{"formula": "orthorhombic MnFe5Co6", "sg": "Immm", "case": "neutral B at an interstitial site (B_i), 24-atom supercell, referenced to the pure elements", "xc": "r²SCAN+rVV10", "remark": "doubtful: it includes the strain energy of another functional's geometry", "defect formation energy [eV]": 2.04}
{"formula": "ordered GaSe0.5S0.5", "case": "neutral Se antisite on the Ga site (SeGa) (next to 1 Ga, 1 S and 2 Se) in a sheet, 32-atom supercell, referenced to the pure elements", "xc": "MACE-MPA-0 (machine-learned potential)", "defect formation energy [eV]": 2.72}